Calculated properties

Within DFT-r2SCAN, BaAl4O7 in P63/m is found to have a bulk modulus B of 167 GPa. Within DFT-PBEsol, Cs4KAu5 in #123 (remark: without LO-TO splitting) is found to have a highest optical phonon frequency at Γ of 123 cm-1. In3GaN4 in #8 was studied in DFT-r2SCAN, where its cell length a equals 23.17 Å, its unit cell dimension b equals 3.448 Å and its c equals 6.001 Å. A neutral Ga vacancy in Sc3RuRh2Ga3 in P-62m (27-atom cell, from the pure elements) was studied in DFT-PBEsol, where its ΔEf equals 2.47 eV. Zr4PdAu in P4/mmm was studied in HISS, where its calculated E_gap equals 0.00 eV. Ba2Al3GaSe8 in #6 was studied in AM05, where its reciprocal of the direction-averaged inverse hole effective mass equals 0.821 mₑ. La4Zr3ScBi2Sb2 in #5 was studied in DFT-PBEsol, where its formation enthalpy equals -0.74 eV per atom. Within rVV10, As substituting for Si (3-fold site) in Hf2Ni2Si3 in P21/m (1 in 12) (remark: doubtful: it includes the strain energy of another functional's geometry) is found to have a substitution energy of 1.00 eV. Within DFT-PBEsol, YFeCrSi2 in #119 is found to have a lowest zone-center optical phonon frequency (negative if imaginary) of 167.5 cm-1. Within DFT-r2SCAN, HfMn4Ga in #216 (remark: doubtful: the cell may not be fully relaxed) is found to have a DOS near EF (about ±0.4 eV) of 1.052 states/eV per atom, a DOS spin polarization near EF of 8.06 % and a max. atomic spin moment ms of 1.988 μ_B. The (110) surface of MgIn2Ga in I-4m2 (8.8 Å film) was studied in DFT-r2SCAN, where its mean NN distance equals 3.054 Å, its distance between the top and bottom atomic planes of the slab equals 7.323 Å and its shortest interatomic distance equals 3.036 Å. Within r2SCAN+rVV10, a Pb-for-Ta substitution in Ba4Ta2O9 in #176 (substitution level 1/4) is found to have a net spin magnetic moment per cell of 0.994 μ_B and a max. atomic spin moment ms of 0.241 μ_B.